Simulation summary

LDA gives Sr2AuAs [R-3m] a computed bandgap of 0.24 eV.
r2SCAN predicts that Bi1 Na1 Se2 [R-3m] (using the NaErSe2 cell parameters) has a computed bandgap of 1.53 eV.
HISS predicts that Br6 In2 Na1 Y1 [R3] (shear strain of +5.4% between the [0001] and [11-20] directions) has a computed bandgap of 4.50 eV.
optB86b-vdW gives Pt2 Sc1 Zn1 [I4/mmm] (under uniaxial strain of -2.25% in the [100] direction, other dimensions fixed) a computed bandgap of 0.00 eV.
r²SCAN+D3(BJ) predicts that C4 Ca1 Se4 [I41/amd] has a computed bandgap of 1.23 eV.
N12-SX gives H6 Hf1 K2 [P-62m] (under biaxial strain of +0.5% in the (0001) plane) a computed bandgap of 4.99 eV.
HISS+SOC gives In1 Sc2 Te2 Y1 [P4mm] (under biaxial strain of +1.6% in the (001) plane) a computed bandgap of 0.00 eV.
HISS gives Hf2 Mo2 S1 Se5 Te2 [Pm] a computed bandgap of 0.00 eV.
PBEsol gives Al1 In1 O3 [P63/mmc] a computed bandgap of 1.33 eV.
PBEsol gives δ-Pd2Al3 [P-3m1] (+2% biaxial strain in the (11-20) plane, other dimensions held) a computed bandgap of 0.00 eV.
HSE06 gives Hg1 Te6 Zn5 [C222] a computed bandgap of 1.74 eV.
HSE06 predicts that Ti6Au4InPb [I4/mmm] has a computed bandgap of 0.00 eV.
PBEsol predicts that Lu1 Mo5 [P4/mmm] (-1% axial strain in the [100] direction) has a computed bandgap of 0.00 eV.
rSCAN predicts that Cd1 Cs2 F6 Na1 [Fm-3m] has a computed bandgap of 0.00 eV.
r2SCAN predicts that iron disilicide [P4/mmm] (under biaxial strain of -1.6% in the (001) plane) has a computed bandgap of 0.00 eV. When unstrained FeSi2 (β, Cmce) is measured, the band gap is 0.85 eV (direct).
PBEsol predicts that Mg2 S4 Te1 Zn3 [R3m] (remark: doubtful: the gap is so narrow that the bands may be crossed or inverted) has a computed bandgap of 0.12 eV.
HSE06+D3 gives C3 I1 N1 [P21/m] a computed bandgap of 4.32 eV.
PBEsol gives Hf2RhCu3 [P4mm] (at 8 GPa) a computed bandgap of 0.00 eV.
GW (G0W0 from r²SCAN) predicts that F2 La2 O1 Se1 [R-3m] (remark: doubtful: the step to a band edge, which was taken from another method's bands, may not hold here) has a computed bandgap of 4.92 eV.
WC gives La1 Os1 Si3 [I4mm] (under biaxial strain of -3% in the (001) plane) a computed bandgap of 0.00 eV.
HSE06 predicts that O7 Si2 Sn1 Ti1 [C2] (using the SnZrSi2O7 cell parameters) has a computed bandgap of 2.74 eV.
LDA gives Br1 Cl2 Y1 [P1] a computed bandgap of 3.88 eV.
GW (G0W0 from HSE06) predicts that GaAl2As2P [Cm] has a computed bandgap of 2.27 eV.
r²SCAN+D4 gives InAlPSb [Pmm2] (at 3 GPa) a computed bandgap of 0.71 eV.